Simulation summary

LDA gives a (001) slab of CoAl (cobalt aluminide) [P2_13, #198] (9.1 Å slab) (remark: doubtful: it includes the strain energy of another functional's geometry) a surface energy of 2.46 J/m2.
SOGGA predicts that the (10-10) surface of Y6PdBi2 [P-62m] (14.5 Å film) (remark: doubtful: it includes the strain energy of another functional's geometry) has a surface energy of 0.99 J/m2.
r2SCAN predicts that a (110) slab of PtFeTi2 [P4/mmm, #123] (6.0 Å slab) has a surface energy of 2.21 J/m2.
WC gives the (11-20) surface of Hg2Zn2SeTe3 [P3m1] (8.7 Å film) (remark: doubtful: it includes the strain energy of another functional's geometry) a surface energy of 0.24 J/m2.
HSE12s predicts that a (100) slab of Zn2Pt2Ba [I4/mmm, #139] (4.3 Å slab) (remark: doubtful: it includes the strain energy of another functional's geometry) has a surface energy of 0.90 J/m2.
HSE03 predicts that a (010) slab of Sn3Nb2 [Cmce, #64] (10.1 Å slab) (remark: doubtful: it includes the strain energy of another functional's geometry) has a surface energy of 1.11 J/m2.
PBEsol gives a (001) slab of Ni2Mn [I4_1/amd, #141] (21.5 Å slab) a surface energy of 2.43 J/m2.
PET-OMAD-S (machine-learned potential) gives the (10-10) surface of Au7Cu2 [P-62m] (6.7 Å film) a surface energy of 1.28 J/m2.
PET-OMat-S (machine-learned potential) gives a (11-20) slab of AlPd4YMg2 [R-3m, #166] (6.8 Å slab) a surface energy of 0.97 J/m2.
r2SCAN gives the (001) surface of CdS [P42/mnm] (10.4 Å film) a surface energy of 0.51 J/m2.
PBEsol predicts that a (11-20) slab of Ga2Pt2ScCa [P-3m1, #164] (6.6 Å slab) has a surface energy of 1.45 J/m2.
HSEsol predicts that a (110) slab of V3AsN [Cmcm, #63] (11.7 Å slab) (remark: doubtful: it includes the strain energy of another functional's geometry) has a surface energy of 2.04 J/m2.